{"formula": "C7 Cd3 V14", "sg": "P3̄m1, No. 164", "xc": "DFT-PBEsol", "mean surface energy of the equilibrium shape [J/m²]": 0.87, "share of the equilibrium shape on its main form of face [%]": 80, "flatness of the equilibrium shape": 7.37, "elongation of the equilibrium shape": 1, "sphericity of the equilibrium shape": 0.51, "formation energy of a 5 nm particle [eV per atom]": -0.292}
{"formula": "Bi8 Te3", "sg": "R3̄m, No. 166", "xc": "r²SCAN+D4", "mean surface energy of the equilibrium shape [J/m²]": 0.32, "share of the equilibrium shape on its main form of face [%]": 47, "flatness of the equilibrium shape": 2.24, "elongation of the equilibrium shape": 1, "sphericity of the equilibrium shape": 0.80, "formation energy of a 5 nm particle [eV per atom]": -0.016}
{"formula": "C3 Mn6 Sn2", "sg": "P4₂/m, No. 84", "xc": "DFT-r2SCAN", "mean surface energy of the equilibrium shape [J/m²]": 1.11, "share of the equilibrium shape on its main form of face [%]": 48, "flatness of the equilibrium shape": 1, "elongation of the equilibrium shape": 1.31, "sphericity of the equilibrium shape": 0.91, "formation energy of a 5 nm particle [eV per atom]": 0.121}
{"formula": "Ca2 Li6 O6 Pb1", "sg": "R3̄, No. 148", "xc": "DFT-r2SCAN", "mean surface energy of the equilibrium shape [J/m²]": 0.49, "share of the equilibrium shape on its main form of face [%]": 95, "flatness of the equilibrium shape": 1, "elongation of the equilibrium shape": 1.23, "sphericity of the equilibrium shape": 0.82, "formation energy of a 5 nm particle [eV per atom]": -2.086}